Simulation summary

Compound & Symmetry & Case & Theory & Result \\
\hline
tetragonal yttrium oxychloride (100) surface & - & 9.7 Å thick film & HSE06@PBE & calculated min. direct gap 5.998 eV \\
InGa$_{5}$NP$_{4}$As & R3, no. 146 & - & PET-OMAD-S (machine-learned potential) & transverse acoustic velocity v$_{T}$ in polycrystalline form 3.047 km s⁻¹; Θ$_{D}$ (elastic) 374.6 K \\